Simulation summary

crystal	space group	case	theory	result
marcasite-type NiSb2	-	-	r2SCAN	density of states within about 0.2 eV of the Fermi level 0.400 states/eV per atom
Fe2CoNi	Pmmm	(110) surface, 8.2 Å film	RPBE	density of states within about 0.2 eV of the Fermi level 1.160 states/eV per atom; spin polarisation near the Fermi level -72.26 %; largest spin moment on one atom 2.917 μB
ScNbC2	R-3m	(11-20) surface, 4.8 Å film	PBEsol	density of states within about 0.2 eV of the Fermi level 0.490 states/eV per atom
β-LiAl	-	(110) slab, 11.2 Å thick layer	r2SCAN+D3(BJ)	density of states within about 0.2 eV of the Fermi level 0.229 states/eV per atom